At the PET-OMat-S (machine-learned potential) level, V5Pt (space group Cmmm) shows a Hill shear modulus of 75.81 GPa, an E_Hill of 201.9 GPa, an ω_max(Γ) of the simulation cell of 304.3 1/cm, a ν_VRH of 0.332, a v_L (polycrystal) of 5.751 km/s and an isotropic aggregate V_S of 2.885 km/s.
At the DFT-PBEsol level, the potassium sodium cadmium antimonide KNaCd2Sb2 (space group P-3m1) shows a volume of 29.1 Å³/atom.
According to rigid-ion Morse (force field), Mg2TiGeO6 (space group C2/m) (1 + 1 superlattice) has a volume of 9.7 Å³/atom.
At the DFT-PBEsol level, Hf4ZrTiN2 (space group Cmmm) (1 + 1 superlattice) shows a volume of 16.6 Å³/atom.
At the mTASK level, a 2D sheet of scandium selenide Sc2Se3 shows an electron affinity χ of 4.25 eV.
According to DFT-PBEsol, Cu2As2SeS (space group P2_1/c) (2 + 2 superlattice) has an electronic density of states near the Fermi level (within about 0.4 eV) of 0.134 states/eV per atom.
At the DFT-HSE06 level, CdNiSn2N4 (space group I-4) (1 + 1 superlattice) shows a maximum site-projected spin moment of 1.584 μ_B.
At the DFT-HSE06 level, CdSiN2 (space group I-42d) shows a length of lattice vector a of 4.795 Å, a c of 8.178 Å, a ρ of 5.953 g/cm^3, a mean NN distance of 1.879 Å and a mean bond length at the Si site for 4-fold coordination of 1.746 Å.
At the BLYP level, the barium lanthanum lutetium oxide BaLaLuO2 (space group P4/mmm) (1 + 1 superlattice) (remark: doubtful: it includes the strain energy of another functional's geometry) shows a ΔE_f of -2.34 eV/atom.
According to SevenNet-0 (machine-learned potential), zeta′-Au5Sn (remark: doubtful: it relaxed to a cell whose proportions differ from the given one's by over 8%) has a ΔE_f of -0.06 eV/atom. In the lab, it shows a formation enthalpy of -34.8 kJ/mol (ζ′, hcp).
According to DFT-PBEsol, Ti2TaWMo2Co2 (space group Pmm2) (1 + 1 superlattice) has a ΔE_f of -0.05 eV/atom.
At the DFT-r2SCAN level, CdGeP2 (space group R3m) shows an electronic density of states near the Fermi level (within about 0.4 eV) of 0.225 states/eV per atom.
At the DFT-r2SCAN level, intermetallic PtMn2Ni2 (space group P4/n) (2 + 2 superlattice) shows a volume of 11.5 Å³/atom.
At the vdW-DF2 level, intermetallic Pt2Cu3Ag3 (space group R-3m) (1 + 1 superlattice) shows an electronic density of states near the Fermi level (within about 0.4 eV) of 0.355 states/eV per atom.
At the DFT (LDA) level, the chromium arsenide Cr2As (space group Fm-3m) (remark: not the ground state) shows an electronic density of states near the Fermi level (within about 0.4 eV) of 1.315 states/eV per atom, a spin polarization around the Fermi energy of 45.41 %, a maximum site-projected spin moment of 1.722 μ_B, an E_MCA (positive: easy axis, negative: easy plane) of 0.000 meV per atom, a uniaxial magnetocrystalline anisotropy constant K_u (positive for easy axis) of 0.000 MJ/m³ and an orbital magnetic moment μ_L of the most magnetic species of 0.000 μ_B. As measured, Cr2As (Cu2Sb type, P4/nmm) has an ordered moment of 0.4 μB (for Cr, site M(I)).
At the DFT-PBEsol level, MnCoZn2 (space group P4/mmm) shows an electronic density of states near the Fermi level (within about 0.4 eV) of 0.690 states/eV per atom, a spin polarization around the Fermi energy of -47.41 %, a maximum site-projected spin moment of 3.044 μ_B, an orbital magnetic moment μ_L of the most magnetic species of 0.015 μ_B, a Hill shear modulus of 56.63 GPa and an E_Hill of 150.2 GPa.